Computed values

crystal & system & method & remark & result \\
\hline
decomposition of surface-bound CH$_{3}$OH to surface-bound CH$_{2}$OH and H on Mo(110) with 6.2 coadsorbed I atoms per nm² & lateral cell area: 1.12 nm² & harmonic transition-state theory on RPBE//rev-vdW-DF2 & the reactant is unbound in this method, so this means little & log₁₀ of the forward rate constant k$_{f}$ (s⁻¹) at 200 °C -0.5; log₁₀ of the forward rate constant k$_{f}$ (s⁻¹) at 300 °C 1.7; log₁₀ of the forward rate constant k$_{f}$ (s⁻¹) at 400 °C 3.3 \\
glassy Zn$_{2}$SiO$_{4}$ & reaction Si-O + H2 → Si-H + H-O of one molecule with one Si-O bond, local environment of one typical 1.68 Å bond: 4 O around the attacked Si, 1 Si and 3 Zn around the departing O, with angles of 87°, 108° and 108° to the bond at the latter & rev-vdW-DF2 on r2SCAN+rVV10 geometries & the same calculation in r2SCAN+rVV10 missed its lab check on reaction energies; a learned potential made the glass; other bonds change too; the search is unsure in glasses with a metal; reducing the cations instead may be far more favourable & E(product) − E(empty glass) − E(free molecule) 1.23 eV \\
CH$_{3}$OH* → CH$_{3}$O* + H* on acac-precovered Rh(111) (1.3 acac/nm²) & 1.57 nm² cell, acac: acetylacetonate & r2SCAN+rVV10//rev-vdW-DF2 & not checked against measurements; the slab's lower magnetic state isn't used & reaction energy E$_{rxn}$, non-interacting separate adsorbates -0.12 eV \\
substitutional Mg on an Ga site near the amorphous HfO$_{2}$/amorphous InGa$_{3}$Zn$_{2}$O$_{8}$ interface & distance to interface 2 = 0.5 Å, in a-InGa$_{3}$Zn$_{2}$O$_{8}$, O coordination number 4 & r²SCAN & one site in one model; involves a charge at which the stack's own anions bond to each other; the same calculation in HSE06 missed its lab check & +1/-1 CTL referenced to the VBM of amorphous InGa$_{3}$Zn$_{2}$O$_{8}$ 0.45 eV \\